First-principles data

hydroxylated monoclinic HfO2(-111), with 2.3 terminal OH and 2.3 bridging OH per nm², surface O atom (bonded to Hf, and to Hf of the adsorbate; level with the adsorbate-free surface's top heavy atom) beside the adsorbed product of the step O-H* + O-HfBr3* → (O)2HfBr2* + HBr (earlier: HfBr4 binds at O-H and loses Br as HBr), coverage 0.76 per nm²; r2SCAN+rVV10 (remark: the product may have lower forms); bond length O-Hf: 2.02 Å; bond length O-Hf (to the adsorbate): 1.88 Å
α-cristobalite SiO2(101) slab with single (Q3) silanols at a coverage of 4.9 nm⁻², O atom (in Cl3H2HfO3Zr; bonded to Hf and Zr) of the adsorbed product of the step Zr-O-H* + HfCl4 → Zr-O-HfCl3* + HCl (earlier: ZrCl4 binds at O-H and loses Cl as HCl, then H2O replaces the grafted group's Cl with OH, releasing HCl (three times)), coverage 0.61 per nm²; r2SCAN+rVV10 (remark: the product may have lower forms); bond length O-Hf: 1.95 Å; bond length O-Zr: 1.97 Å; height above the adsorbate-free surface's top heavy atom: 1.7 Å